Calculated properties

Within r²SCAN ΔSCF on r²SCAN+rVV10 geometries, a surface Mo atom (bonded to 2 O and 10 Mo, and to C of the adsorbate; 1.2 Å below the adsorbate-free surface's top heavy atom) beside intact adsorbed CO on Mo(110), with half a layer of O in threefold hollows (2×1) (coverage 0.89 per nm²) is found to have a core-level Mo 3d5/2 binding energy (from the Fermi level, calibrated to one measured line) of 228.21 eV, a core-level Mo 3d5/2 binding-energy shift (relative to the substrate's own line) of 0.31 eV, an initial-state part of the Mo 3d5/2 shift (relative to the substrate's own line) of 0.39 eV and a final-state (screening) part of the Mo 3d5/2 shift (relative to the substrate's own line) of -0.08 eV.